CaMg4Au2 in P42/mnm, (001) surface, 6.7 Å film by GGA-PBEsol (remark: doubtful) -> near-Fermi-level density of states (DOS, window half-width ≈ 0.2 eV) 0.558 states/eV per atom
Cr4GeC2As in P-6m2 by OFR2 -> near-Fermi-level density of states (DOS, window half-width ≈ 0.2 eV) 0.806 states/eV per atom, spin polarization near the Fermi level 10.49 %, largest atomic spin magnetic moment 1.236 Bohr magnetons
Sr2Ca2Mg in I4/mmm by HSE -> near-Fermi-level density of states (DOS, window half-width ≈ 0.2 eV) 0.927 states/eV per atom
BaIrGe in P4/nmm by HSE -> near-Fermi-level density of states (DOS, window half-width ≈ 0.2 eV) 0.556 states/eV per atom
tetragonal CaRhAsF(101) surface in P4/nmm, d_slab = 10.8 Å by r2SCAN+D3(BJ) -> near-Fermi-level density of states (DOS, window half-width ≈ 0.2 eV) 0.211 states/eV per atom
Ru₃CoAl₄, (100) surface slab, slab thickness ca. 8 Å, Miller indices {110} referred to the underlying cubic lattice by GGA-PBEsol -> near-Fermi-level density of states (DOS, window half-width ≈ 0.2 eV) 0.942 states/eV per atom
hexagonal Y₂PTe(112̄0) surface in P6₃/mmc, d_slab = 4.1 Å by GGA-PBEsol -> near-Fermi-level density of states (DOS, window half-width ≈ 0.2 eV) 0.507 states/eV per atom
Mg2Y6C in C2/m, (001) surface, 22.7 Å film by v2-sregTM -> near-Fermi-level density of states (DOS, window half-width ≈ 0.2 eV) 1.178 states/eV per atom
orthorhombic MgScZr₂(110) surface in Pmm2, d_slab = 7.7 Å by r²SCAN -> near-Fermi-level density of states (DOS, window half-width ≈ 0.2 eV) 1.327 states/eV per atom
hexagonal Ca₃ZnAl₃Ge₂(101̄0) surface in P6̄2m, d_slab = 12.1 Å by r2SCAN+SOC -> near-Fermi-level density of states (DOS, window half-width ≈ 0.2 eV) 0.236 states/eV per atom
trigonal K₂PdNiH₆(112̄0) surface in P3̄m1, d_slab = 11.2 Å by GGA-PBEsol -> near-Fermi-level density of states (DOS, window half-width ≈ 0.2 eV) 0.094 states/eV per atom
hexagonal CrRhAs(101̄0) surface in P6̄2m, d_slab = 11.1 Å by r²SCAN (remark: not the ground state) -> near-Fermi-level density of states (DOS, window half-width ≈ 0.2 eV) 0.529 states/eV per atom, spin polarization near the Fermi level 32.45 %, largest atomic spin magnetic moment 3.699 Bohr magnetons
rhombohedral MgYAu₄Zn₂(112̄0) surface in R3̄m, d_slab = 4.5 Å by GGA-PBEsol (remark: doubtful) -> near-Fermi-level density of states (DOS, window half-width ≈ 0.2 eV) 0.487 states/eV per atom
tetragonal CoNi₅ in P4/mmm by HSE -> near-Fermi-level density of states (DOS, window half-width ≈ 0.2 eV) 0.436 states/eV per atom, spin polarization near the Fermi level -54.38 %, largest atomic spin magnetic moment 2.129 Bohr magnetons
orthorhombic CaPtZn₃(110) surface in Cmcm, d_slab = 10.3 Å by GGA-PBEsol -> near-Fermi-level density of states (DOS, window half-width ≈ 0.2 eV) 0.398 states/eV per atom
trigonal Zn₂InSb₂(112̄0) surface in P3̄m1, d_slab = 8.6 Å by HSEsol+SOC -> near-Fermi-level density of states (DOS, window half-width ≈ 0.2 eV) 0.307 states/eV per atom
TiCoPtGa, (100) surface slab, approximately 10 Å thick, with Pb on the outermost Ga sites by HISS -> near-Fermi-level density of states (DOS, window half-width ≈ 0.2 eV) 0.448 states/eV per atom
orthorhombic FrGaP in Immm by GGA-PBEsol -> near-Fermi-level density of states (DOS, window half-width ≈ 0.2 eV) 0.269 states/eV per atom, Voigt–Reuss–Hill shear modulus 13.05 GPa, modulus of elasticity (Hill average) 32.92 GPa, Voigt-Reuss-Hill Poisson ratio ν_VRH 0.261, polycrystalline longitudinal sound velocity 2.716 km s⁻¹, polycrystalline shear wave velocity 1.544 km s⁻¹
hexagonal Ti₃Cu₄Si₂(101̄0) surface in P6̄2m, d_slab = 10.5 Å by r²SCAN -> near-Fermi-level density of states (DOS, window half-width ≈ 0.2 eV) 0.584 states/eV per atom
Zr₃CoNi₂Al₃, (101̄0) surface slab, thickness t ≈ 12 Å (ordered-cell indices), Pd substitution at the outermost Ni sites by r²SCAN -> near-Fermi-level density of states (DOS, window half-width ≈ 0.2 eV) 0.717 states/eV per atom
tetragonal TiAg₂Al(110) surface in P4/mmm, d_slab = 8.4 Å by HSE -> near-Fermi-level density of states (DOS, window half-width ≈ 0.2 eV) 0.389 states/eV per atom, spin polarization near the Fermi level 17.42 %, largest atomic spin magnetic moment 1.603 Bohr magnetons
orthorhombic WAlO₄(010) surface in Cmmm, d_slab = 10.0 Å by GGA-PBEsol -> near-Fermi-level density of states (DOS, window half-width ≈ 0.2 eV) 0.372 states/eV per atom
Hf5ZrRu6 in Cmmm, (010) surface, 13.6 Å film by r²SCAN -> near-Fermi-level density of states (DOS, window half-width ≈ 0.2 eV) 0.515 states/eV per atom
tetragonal Hf₅In(110) surface in P4/mmm, d_slab = 4.4 Å by GGA-PBEsol -> near-Fermi-level density of states (DOS, window half-width ≈ 0.2 eV) 1.012 states/eV per atom